Calculated properties

formula  system  functional  minimum Si-W internuclear distance [Å]  Bader charge of the Si solute [e]  solute-induced expansion normal to the boundary (relative to the clean boundary) [Å]
Si at the Σ9 (114)[1-10] symmetric tilt grain boundary in bcc W  substituting for W, 4.69 solute atoms per nm²  r2SCAN  2.53  -0.55  -0.33